DFT results

r²SCAN with the gap of HSE06, with independent particles run on monoclinic Sr2La3Nb3O14 [C2] finished: film's extinction coefficient k at 193 nm = 1.15, film's refractive index n at 193 nm = 2.23
r²SCAN run on monoclinic CrWO4 [C2/m], temperature: 300 (remark: without scattering by spins) finished: lattice thermal conductivity in its best direction at 300 K by the Boltzmann equation in r2SCAN = 49.87 W/(m K), mean lattice thermal conductivity with one isotope of each element at 300 K by the Boltzmann equation in r2SCAN = 35.25 W/(m K), lattice thermal conductivity along a at 300 K by the Boltzmann equation in r2SCAN = 25.91 W/(m K), lattice thermal conductivity along b at 300 K by the Boltzmann equation in r2SCAN = 49.87 W/(m K), lattice thermal conductivity along c at 300 K by the Boltzmann equation in r2SCAN = 28.69 W/(m K)
r²SCAN run on cubic ZnAl3 [Pm-3m] finished: bulk modulus = 89 GPa
self-consistent phonons (a learned potential corrected by r²SCAN, on DFT's structure as the potential relaxed it when warm) run on trigonal Pb2CdS3 [P-3m1], temperature: 600 finished: temperature from which it is stable by SCPH in a potential corrected to r2SCAN = 0.0 K, anharmonicity σ, without zero-point motion, at 600 K by SCPH in a potential corrected to r2SCAN = 0.49
r²SCAN+rVV10 run on tetragonal Tl2CdSiS4 [I-42m] finished: formation energy = -0.7 eV/atom
Meep, on r²SCAN run on orthorhombic Ca3PrGe4 [Pmm2], gap: HSE06, wavelength: 365, period: 100, width: 30, height: 150 finished: wire-grid extinction ratio at 365 nm = 33.8 dB, wire-grid transmittance at 365 nm = 65 %
r²SCAN run on monoclinic NdCrOSe2 [C2/m] finished: shear modulus = 55 GPa, Young's modulus = 139 GPa
r²SCAN run on SbBr3 [R-3c] finished: magnetic moment = 0.0 μB/atom
r²SCAN+rVV10 run on tetragonal cadmium silicon arsenide [P-42c] finished: magnetic moment = 0.0 μB/atom
r²SCAN run on FeZn3 [P63/mmc], (11-20) surface finished: work function = 4.4 eV
r²SCAN+U run on triclinic Zn2CrTa2O8 [P-1] finished: bulk modulus = 127 GPa
r²SCAN run on orthorhombic MgAlB4(021) surface [Cmmm] finished: surface energy = 1.9 J/m2
Boltzmann equation in PET-MAD, on a structure that the potential relaxed and DFT didn't run on orthorhombic MgScIrS4 [Imma], temperature: 300 finished: share of the lattice thermal conductivity that is tunnelling between modes at 300 K by the Boltzmann equation in a learned potential = 5.48 %, share of the heat-carrying phonons' scattering that is by four-phonon collisions at 300 K by the Boltzmann equation in a learned potential = 10.2 %, free path beyond which half of the heat is carried at 300 K by the Boltzmann equation in a learned potential = 30.3 nm, lattice thermal conductivity along a at 300 K by the Boltzmann equation in a learned potential = 5.83 W/(m K), lattice thermal conductivity along b at 300 K by the Boltzmann equation in a learned potential = 4.02 W/(m K), lattice thermal conductivity along c at 300 K by the Boltzmann equation in a learned potential = 3.10 W/(m K)
r²SCAN run on CaTm5MgS8 [Immm] finished: volume = 21 Å³/atom
r²SCAN run on monoclinic FeNiB2(110) surface [P21/m] finished: surface energy = 2.5 J/m2
PBEsol run on trigonal MgRh3Zn2 [P-3m1] finished: magnetic moment = 0.0 μB/atom
r²SCAN+U run on orthorhombic molybdenum pentoxide [Pmmn] finished: volume = 14 Å³/atom
HSE06 run on orthorhombic Ti2PoO6 [Pnma] finished: formation energy = -2.4 eV/atom
r²SCAN+U run on Hf3V4O16 [P-1] finished: volume = 14 Å³/atom
HSE06 run on low-temperature 2H-barium manganite finished: computed band gap = 4.1 eV
derived from first-order quasi-harmonic phonons in HSE06 (with r²SCAN's k-mesh correction) run on Si3PON5 [P21] finished: thermoelastic relaxation strength at 300 K by HSE06 = 0.23 parts per thousand
r²SCAN run on monoclinic ordered CsI0.5Cl2.5(010) surface [P21/m] finished: ionization potential = 6.2 eV
HSE06 with spin-orbit coupling where it matters, averaged at 300 K run on tetragonal CaPbSe2 [P4/mmm] finished: mean hole mass in HSE06 = 0.08 mₑ
r²SCAN run on tetragonal TiNbO4 [I41md] finished: density = 5.07 g/cm³, energy above competing phases = 22 meV/atom, cohesive energy = 6.79 eV/atom, states at Fermi level = 0.38 per eV per atom
r²SCAN+rVV10 run on tetragonal ordered Mg0.5Hg0.5SiAs2 [I-4] finished: formation energy = -0.2 eV/atom
r²SCAN+rVV10 run on monoclinic NbO2I [Cm] finished: density = 4.79 g/cm³, energy above competing phases = 217 meV/atom, cohesive energy = 5.50 eV/atom
r²SCAN's bands fitted to HSE06's (with spin-orbit coupling) run on rhombohedral Na6LaSb3 [R-3m], temperature: 900, bands: hse06, carriers: electrons, doping: 19 finished: band gap of the bands used, in HSE06 with spin-orbit coupling = 0.93 eV
r²SCAN run on monoclinic Ta5Nb4Ni28(203) surface [C2/m], non-spin-polarized finished: surface energy = 2.9 J/m2
r²SCAN run on NdHf3F15 [R3m] (remark: 4f moments left out) finished: magnetic moment = 0.0 μB/atom
a learned potential, harmonic, on a structure that the potential relaxed and DFT didn't run on hexagonal LaAu3In2 [P63/mmc] finished: lowest optical phonon at Γ (negative if imaginary) by a learned potential = 30 cm⁻¹, highest phonon at Γ without the LO shift by a learned potential = 132 cm⁻¹, lowest phonon among the waves that double the cell (negative if imaginary) by a learned potential = 18 cm⁻¹, most imaginary phonon (negative, or 0 if there is none) by a learned potential = 0 cm⁻¹, top of the phonon spectrum by a learned potential = 152 cm⁻¹, mean phonon frequency by a learned potential = 88 cm⁻¹
r²SCAN run on rhombohedral Pd3S8 [R-3] finished: magnetic moment = 0.0 μB/atom
Boltzmann equation in r²SCAN run on orthorhombic actinium oxide [Cmcm], temperature: 300 finished: mean lattice thermal conductivity in r2SCAN at 300 K = 1.99 W/(m K), lattice thermal conductivity in its worst direction at 300 K by the Boltzmann equation in r2SCAN = 1.50 W/(m K), ratio of the best direction's lattice thermal conductivity to the worst's at 300 K by the Boltzmann equation in r2SCAN = 1.70, mean width of the phonons, as a share of their frequency, at 300 K by the Boltzmann equation in r2SCAN = 4.09 %, share of the lattice thermal conductivity that is tunnelling between modes at 300 K by the Boltzmann equation in r2SCAN = 20.70 %